Simulation summary

Formula & Symmetry & Theory & Result & observed \\
\hline
Br$_{2}$ClCsSn & P2$_{1}$/c, #14 & r2SCAN+rVV10 & ρ$_{calc}$ 4.09 g/cm³; energy relative to competing phases 4 meV/atom; cohesive energy 3.18 eV atom⁻¹ & - \\
Ag$_{2}$NaP$_{2}$Sr & P$\bar{3}$m1, #164 & r2SCAN & ρ$_{calc}$ 4.87 g/cm³; energy relative to competing phases 63 meV/atom; cohesive energy 3.12 eV atom⁻¹; DOS(E$_{F}$) 0.22 per eV per atom & - \\
SrGe2B2O8 & Pnma & r2SCAN & ρ$_{calc}$ 4.13 g/cm³; energy relative to competing phases 6 meV/atom; cohesive energy 5.85 eV atom⁻¹ & - \\
Cs$_{2}$Te$_{5}$ & C2/m, #12 & r2SCAN+rVV10 & ρ$_{calc}$ 5.15 g/cm³; energy relative to competing phases -16 meV/atom; cohesive energy 2.70 eV atom⁻¹ & - \\
NiPZr & Pnma, #62 & r2SCAN & ρ$_{calc}$ 7.11 g/cm³; energy relative to competing phases 64 meV/atom; cohesive energy 5.77 eV atom⁻¹; DOS(E$_{F}$) 0.45 per eV per atom & - \\
MgGa2As3H3Se & Cmc21 & r2SCAN & ρ$_{calc}$ 3.81 g/cm³; energy relative to competing phases 135 meV/atom; cohesive energy 2.89 eV atom⁻¹ & - \\
FeO$_{2}$Tl & I$\bar{4}$2d, #122 & r2SCAN & ρ$_{calc}$ 7.40 g/cm³; cohesive energy 4.43 eV atom⁻¹ & - \\
OsTa & Pm$\bar{3}$m, #221 & r2SCAN & ρ$_{calc}$ 19.35 g/cm³; cohesive energy 8.29 eV atom⁻¹; DOS(E$_{F}$) 1.11 per eV per atom & - \\
GeSi$_{2}$Y$_{5}$ & Cmcm, #63 & r2SCAN+rVV10 & ρ$_{calc}$ 4.82 g/cm³; energy relative to competing phases 0 meV/atom; cohesive energy 5.28 eV atom⁻¹; DOS(E$_{F}$) 0.50 per eV per atom & - \\
P$_{2}$S$_{6}$Sn & R3, #146 & r2SCAN+rVV10 & ρ$_{calc}$ 3.04 g/cm³; energy relative to competing phases -48 meV/atom; cohesive energy 3.60 eV atom⁻¹ & - \\
Br$_{5}$CeILi$_{2}$ & Cm, #8 & r2SCAN+rVV10 & ρ$_{calc}$ 4.21 g/cm³; energy relative to competing phases 68 meV/atom; cohesive energy 3.50 eV atom⁻¹ & - \\
Au$_{4}$La & I4/mmm, #139 & r2SCAN+rVV10 & ρ$_{calc}$ 14.43 g/cm³; DOS(E$_{F}$) 0.30 per eV per atom & - \\
Cr$_{2}$NiS$_{4}$ & C2/m, #12 & r2SCAN & ρ$_{calc}$ 4.28 g/cm³; cohesive energy 4.24 eV atom⁻¹ & - \\
Ca2ReO5(CN) & Pm & r2SCAN+rVV10 & ρ$_{calc}$ 3.88 g/cm³; cohesive energy 5.83 eV atom⁻¹ & - \\
BaNi$_{2}$S$_{2}$ & I4/mmm, #139 & r2SCAN & ρ$_{calc}$ 5.87 g/cm³; energy relative to competing phases 150 meV/atom; cohesive energy 4.49 eV atom⁻¹; DOS(E$_{F}$) 0.32 per eV per atom & - \\
MoO3·H2O & P1 & r2SCAN+D4 & ρ$_{calc}$ 3.77 g/cm³; energy relative to competing phases -3 meV/atom & H2MoO4 (phase not stated): density = 3.11 g/cm³ \\